Compound; Symmetry; System; experiment; Method; Result
In1 N3 Nb2; No. 187; treated as non-magnetic; -; r2SCAN; "density ρ 7.38 g/cm³; crystal binding energy relative to isolated atoms 5.72 eV atom⁻¹; total DOS at the Fermi energy 0.446 per eV per atom"
Ca3 O2; No. 70; -; -; r2SCAN; "density ρ 2.80 g/cm³; energy above the convex hull of competing phases 139 meV/atom; crystal binding energy relative to isolated atoms 4.82 eV atom⁻¹"
As1 Cd1 Ga1 O1; No. 148; -; -; r2SCAN+rVV10; "density ρ 5.32 g/cm³; energy above the convex hull of competing phases 91 meV/atom; crystal binding energy relative to isolated atoms 3.51 eV atom⁻¹"
F2 Nb1 Se1; No. 65; -; -; r2SCAN; "density ρ 5.63 g/cm³; energy above the convex hull of competing phases 36 meV/atom; crystal binding energy relative to isolated atoms 5.06 eV atom⁻¹"
Cu1 Se4 V2; No. 227; -; -; r2SCAN+rVV10; "density ρ 5.76 g/cm³; energy above the convex hull of competing phases 47 meV/atom; crystal binding energy relative to isolated atoms 4.32 eV atom⁻¹; total DOS at the Fermi energy 0.46 per eV per atom"
Ag1 In1 Te4 Zr1; No. 1; -; -; r2SCAN+rVV10; "density ρ 6.06 g/cm³; energy above the convex hull of competing phases 51 meV/atom; crystal binding energy relative to isolated atoms 3.70 eV atom⁻¹; total DOS at the Fermi energy 0.06 per eV per atom"
Sc2 Se6 Si1 Sn1; No. 2; -; -; r2SCAN+rVV10; "density ρ 4.29 g/cm³; energy above the convex hull of competing phases 72 meV/atom; crystal binding energy relative to isolated atoms 4.46 eV atom⁻¹"
Al5 La1 Ni2; No. 71; -; -; r2SCAN; "density ρ 4.78 g/cm³; energy above the convex hull of competing phases -33 meV/atom; crystal binding energy relative to isolated atoms 4.54 eV atom⁻¹; total DOS at the Fermi energy 0.31 per eV per atom"
As1 F5 Mn1 Sr3; No. 166; -; -; r2SCAN+U; "density ρ 4.39 g/cm³; energy above the convex hull of competing phases 65 meV/atom"
Ge1 In2 Te4; No. 194; -; -; r2SCAN+rVV10; "density ρ 6.39 g/cm³; energy above the convex hull of competing phases 119 meV/atom; crystal binding energy relative to isolated atoms 2.97 eV atom⁻¹; total DOS at the Fermi energy 0.31 per eV per atom"
MgTa; P4/mmm; -; -; r2SCAN; "density ρ 9.05 g/cm³; energy above the convex hull of competing phases 372 meV/atom; crystal binding energy relative to isolated atoms 4.47 eV atom⁻¹; total DOS at the Fermi energy 0.92 per eV per atom"
Al1 Co1 Ge1 Mn3; No. 99; -; -; r2SCAN; "density ρ 6.49 g/cm³; energy above the convex hull of competing phases 105 meV/atom; crystal binding energy relative to isolated atoms 3.83 eV atom⁻¹; total DOS at the Fermi energy 0.39 per eV per atom"
Fe2 Ge1 Mn3; No. 13; -; -; r2SCAN; "density ρ 7.66 g/cm³; energy above the convex hull of competing phases 96 meV/atom; crystal binding energy relative to isolated atoms 3.82 eV atom⁻¹; total DOS at the Fermi energy 0.58 per eV per atom"
Cu4Si3; I4/mmm; -; -; r2SCAN; "density ρ 6.34 g/cm³; energy above the convex hull of competing phases 188 meV/atom; crystal binding energy relative to isolated atoms 4.10 eV atom⁻¹; total DOS at the Fermi energy 0.30 per eV per atom"
Co1 Ga6 O1; No. 3; -; -; r2SCAN; "density ρ 6.72 g/cm³; energy above the convex hull of competing phases 130 meV/atom; crystal binding energy relative to isolated atoms 3.48 eV atom⁻¹; total DOS at the Fermi energy 0.24 per eV per atom"
Pd5Te4; I4/m; -; -; r2SCAN+rVV10; "density ρ 9.22 g/cm³; crystal binding energy relative to isolated atoms 3.91 eV atom⁻¹; total DOS at the Fermi energy 0.463 per eV per atom"
Ta2WO7; P21; -; -; r2SCAN+rVV10; "density ρ 9.56 g/cm³; energy above the convex hull of competing phases 67 meV/atom; crystal binding energy relative to isolated atoms 7.27 eV atom⁻¹"
Cu3As (tricopper arsenide); No. 63; treated as non-magnetic; Cu3As (domeykite, I-43d): density = 8.05 g/cm³ (294 K); r2SCAN+rVV10; "density ρ 8.43 g/cm³; crystal binding energy relative to isolated atoms 3.85 eV atom⁻¹; total DOS at the Fermi energy 0.356 per eV per atom"
In1 Mo2 N5 Th1; No. 143; -; -; r2SCAN; "density ρ 8.52 g/cm³; energy above the convex hull of competing phases 129 meV/atom; crystal binding energy relative to isolated atoms 5.58 eV atom⁻¹; total DOS at the Fermi energy 0.17 per eV per atom"
Fe1 Hf1 Si1; No. 189; -; -; r2SCAN; "density ρ 9.82 g/cm³; energy above the convex hull of competing phases 16 meV/atom; crystal binding energy relative to isolated atoms 5.90 eV atom⁻¹; total DOS at the Fermi energy 0.36 per eV per atom"
Al1 Bi2 Cu1 S5; No. 62; -; -; r2SCAN+rVV10; "density ρ 5.49 g/cm³; energy above the convex hull of competing phases 56 meV/atom; crystal binding energy relative to isolated atoms 3.78 eV atom⁻¹"
C1 Ga1; No. 5; -; -; r2SCAN+rVV10; "density ρ 4.91 g/cm³; energy above the convex hull of competing phases 29 meV/atom; crystal binding energy relative to isolated atoms 5.34 eV atom⁻¹; total DOS at the Fermi energy 0.11 per eV per atom"
Bi1 Mg1 Ni2; No. 143; -; -; r2SCAN+rVV10; "density ρ 8.46 g/cm³; energy above the convex hull of competing phases 60 meV/atom; crystal binding energy relative to isolated atoms 3.64 eV atom⁻¹; total DOS at the Fermi energy 0.59 per eV per atom"
In7Ge3; P2/m; -; -; r2SCAN; "density ρ 6.57 g/cm³; crystal binding energy relative to isolated atoms 2.82 eV atom⁻¹; total DOS at the Fermi energy 0.32 per eV per atom"